PBE+D3(BJ) predicts that 4Hc-TaSe2 [No. 186] (remark: doubtful) has a DOS within ~0.4 eV of EF of 0.653 states/eV per atom. PBEsol predicts that Ba2Zr2V3O12 [No. 148] has a DOS within ~0.4 eV of EF of 0.425 states/eV per atom and a largest local magnetic moment (spin contribution) of 1.325 μ_B. PBEsol predicts that VO2 [No. 225] has a DOS within ~0.4 eV of EF of 0.636 states/eV per atom, a spin polarization near the Fermi level of 99.66 %, a largest local magnetic moment (spin contribution) of 1.112 μ_B and a structural energy difference relative to the C2/m form of 301.0 meV per atom. r2SCAN gives RuCoNi2Si8 [No. 10] (pressurized to 7.5 GPa) a DOS within ~0.4 eV of EF of 0.234 states/eV per atom. LDA gives CdZnO2 [Pmmm] (remark: doubtful) a DOS within ~0.4 eV of EF of 0.079 states/eV per atom. PBE gives PdSe [No. 84] ((001)-plane biaxial strain: +3%, cell clamped out of plane) (remark: doubtful) a DOS within ~0.4 eV of EF of 0.300 states/eV per atom. rev-vdW-DF2 predicts that WV3SeTe7 [No. 6] (+1% (001) biaxial strain) has a DOS within ~0.4 eV of EF of 0.670 states/eV per atom, a strain energy Es of 1.828 meV per atom and a half-trace of the in-plane stress tensor (compression negative) of 1.250 GPa. WC predicts that CdMn5Te6 [No. 12] has a DOS within ~0.4 eV of EF of 0.686 states/eV per atom, a spin polarization near the Fermi level of -8.50 % and a largest local magnetic moment (spin contribution) of 3.849 μ_B. PBEsol predicts that SrPbSn [P63/mmc] (on the lattice of SrGaSn) has a DOS within ~0.4 eV of EF of 0.291 states/eV per atom. vdW-DF-cx gives HfZrCN [Cm] (+0.8% uniaxial strain along [100]) a DOS within ~0.4 eV of EF of 0.230 states/eV per atom. PBEsol gives Mo5B2Si [No. 140] (pressurized to 2.5 GPa) a DOS within ~0.4 eV of EF of 0.617 states/eV per atom. WC gives ZrCo6Ge3Si3 [No. 187] a DOS within ~0.4 eV of EF of 0.679 states/eV per atom. PBEsol gives Hf2Zr3Ti3Si8 [Pmm2] (at 12 GPa) a DOS within ~0.4 eV of EF of 0.508 states/eV per atom. PBE+D3(BJ) predicts that NbW2MoS8 [No. 156] ((0001)-plane biaxial strain: +1.6%, cell clamped out of plane) (remark: doubtful) has a DOS within ~0.4 eV of EF of 0.189 states/eV per atom. PBEsol predicts that Si3CGe2 [No. 8] ((010)-plane biaxial strain: +2%, cell clamped out of plane) has a DOS within ~0.4 eV of EF of 0.158 states/eV per atom and a half-trace of the in-plane stress tensor (compression negative) of 4.553 GPa. MS2 gives Pd2Ni6GeSi7 [No. 6] (-0.75% strain applied along the [010] axis) a DOS within ~0.4 eV of EF of 0.279 states/eV per atom. r2SCAN predicts that TaNbC [No. 10] has a DOS within ~0.4 eV of EF of 0.316 states/eV per atom. PBEsol gives ZrTaW2Si8 [C222] (-3% uniaxial strain along [100], other dimensions held) a DOS within ~0.4 eV of EF of 0.366 states/eV per atom, a strain energy Es of 10.15 meV per atom and a uniaxial stress (+ tensile, − compressive) of -7.829 GPa. PBE+D3(BJ) gives W2V2Se7Te [No. 156] a DOS within ~0.4 eV of EF of 0.344 states/eV per atom, a spin polarization near the Fermi level of -24.70 % and a largest local magnetic moment (spin contribution) of 0.844 μ_B. PBE+D3(BJ) predicts that Mo3ReS8 [No. 25] (-2% (010) biaxial strain) has a DOS within ~0.4 eV of EF of 0.224 states/eV per atom, a strain energy Es of 10.48 meV per atom and a half-trace of the in-plane stress tensor (compression negative) of -5.121 GPa. PBEsol predicts that Si3C2Ge [Cm] (-0.75% biaxial strain in the (001) plane) has a DOS within ~0.4 eV of EF of 0.181 states/eV per atom, a strain energy Es of 1.097 meV per atom and a half-trace of the in-plane stress tensor (compression negative) of -1.423 GPa. WC predicts that NbNi9In2 [No. 123] (remark: doubtful) has a DOS within ~0.4 eV of EF of 0.569 states/eV per atom. PBE predicts that NaMn4O8 [R-3m] (remark: doubtful) has a DOS within ~0.4 eV of EF of 0.303 states/eV per atom and a spin polarization near the Fermi level of -99.14 %. TPSS gives CrP [No. 139] a DOS within ~0.4 eV of EF of 0.437 states/eV per atom and a largest local magnetic moment (spin contribution) of 2.470 μ_B.